Calculated properties

When Ni2MgF6 (P-31m) is calculated with HSE06 (remark: without scattering by spins), the a-axis lattice thermal conductivity at 300 K (BTE, HSE06) is 10.15 W/mK, the lattice thermal conductivity κb at 300 K from HSE06 BTE calculations is 10.15 W/mK, the phonon thermal conductivity along c at 300 K from Boltzmann transport calculations with the HSE06 hybrid functional is 7.92 W/mK, the Tr(κL)/3 of the isotope-pure crystal at 300 K from the phonon Boltzmann equation with HSE06 is 9.54 W/mK and the lattice thermal conductivity along the most conductive direction at 300 K from the Boltzmann transport equation with HSE06 is 10.15 W/mK.
When kesterite ZnAg2GeS4 is calculated with HSE06, the a-axis lattice thermal conductivity at 300 K (BTE, HSE06) is 1.16 W/mK, the lattice thermal conductivity κb at 300 K from HSE06 BTE calculations is 1.16 W/mK, the phonon thermal conductivity along c at 300 K from Boltzmann transport calculations with the HSE06 hybrid functional is 1.02 W/mK, the Λ50 at 300 K (phonon BTE, HSE06) is 36.1 nm, the Tr(κL)/3 of the isotope-pure crystal at 300 K from the phonon Boltzmann equation with HSE06 is 1.12 W/mK and the 4ph share of the total scattering rate of heat-carrying phonons at 300 K (HSE06 phonon BTE) is 28.4 %.
We ran HSE06 on Ag2ZrTe3 (C2/m) and found that its a-axis lattice thermal conductivity at 300 K (BTE, HSE06) is 0.83 W/mK, its lattice thermal conductivity κb at 300 K from HSE06 BTE calculations is 1.14 W/mK, its phonon thermal conductivity along c at 300 K from Boltzmann transport calculations with the HSE06 hybrid functional is 0.68 W/mK, its Λ50 at 300 K (phonon BTE, HSE06) is 38.7 nm, its Tr(κL)/3 of the isotope-pure crystal at 300 K from the phonon Boltzmann equation with HSE06 is 0.89 W/mK and its 4ph share of the total scattering rate of heat-carrying phonons at 300 K (HSE06 phonon BTE) is 16.8 %.
We ran HSE06 on tetragonal calcium tungstate and found that its a-axis lattice thermal conductivity at 300 K (BTE, HSE06) is 2.41 W/mK, its lattice thermal conductivity κb at 300 K from HSE06 BTE calculations is 2.41 W/mK, its phonon thermal conductivity along c at 300 K from Boltzmann transport calculations with the HSE06 hybrid functional is 2.30 W/mK, its Λ50 at 300 K (phonon BTE, HSE06) is 7.6 nm, its Tr(κL)/3 of the isotope-pure crystal at 300 K from the phonon Boltzmann equation with HSE06 is 2.38 W/mK and its 4ph share of the total scattering rate of heat-carrying phonons at 300 K (HSE06 phonon BTE) is 5.9 %. In the lab, CaWO4 (I41/a) shows a thermal conductivity of 4.6 W/(m K) (single crystal).